Calculated properties

Compound & Symmetry & Case & Method & Result \\
\hline
ordered Sn₀.₅Si₀.₅ & P2₁ & - & optB88-vdW & photon energy at which the absorption coefficient reaches 10 μm⁻¹ 0.916 eV; reflectance at 589 nm 64.56 %; index of refraction n for 589 nm light 5.084; absorption index k at 589 nm 4.513; index of refraction n for 193 nm light 0.587; absorption index k at 193 nm 2.261 \\
OsAl2 & I4/mmm & (001) surface, 12.4 Å film & PBEsol & E_surf 2.15 J/m^2 \\